DFT results

Within optB88-vdW//rev-vdW-DF2, the reaction NbCp(CO)4(g) + 2 SiH3N(CH3)2(g) → NbSi2(s) + 2 CH3NCH2(g) + 5/3 CH3CCH(g) + 4 CO(g) + 19/6 H2(g) (remark: this method missed its lab check, putting depositions too far uphill) is found to have a ΔE_elec of reaction of 7.34 eV, a free energy of reaction, ΔG_r, at 200 °C and a partial pressure of 1 bar for each gas of 1.46 eV, a free energy of reaction, ΔG_r, at 300 °C and a partial pressure of 1 bar for each gas of 0.38 eV and a free energy of reaction, ΔG_r, at 400 °C and a partial pressure of 1 bar for each gas of -0.71 eV.